Task: estimate the PET-OMat-S (machine-learned potential) result for GaCuPt₂ [P4/mmm, No. 123].
Answer: K0 186 GPa

Task: estimate the r²SCAN result for ordered Pd₅Zn₀.₂₅Cd₀.₇₅ [I4/mmm, No. 139].
Answer: mass density 11.36 g cm⁻³, mean distance to the closest neighbouring atom 2.754 Å, lattice parameter a 5.693 Å, cell parameter along the c axis 22.82 Å, avg. distance from Zn to its 12 NNs 2.784 Å and avg. distance from Cd to its 12 NNs 2.807 Å